Compound, System, Theory, Remark, Initial-state O 1s core-level binding energy shift relative to the O average in the defect-free film [eV], Change in the atom's initial-state O 1s binding energy on introducing the defect [eV]
amorphous InGaZnO4 with a low mass density of 5.24 g cm⁻³, "O atom (bonded to 2 Ga and 1 Zn; 3.40 Å from the defect) at interstitial H (charge -1; as a hydroxyl; nearest metals Ga at 2.4 Å, Zn at 2.5 Å, Ga at 3.1 Å, Ga at 3.6 Å and Zn at 3.6 Å)", DFT-r2SCAN, "not checked against measurements; a learned potential made the glass; it may ionize in a larger cell; metals trap two of the electrons, and in HSE06 such forms are almost never as stable as charge +1; includes a lasting rearrangement of the glass; without the cell's charged background, about 0.2 eV higher per unit of positive charge; with the core hole its sign may differ", -0.03, -0.22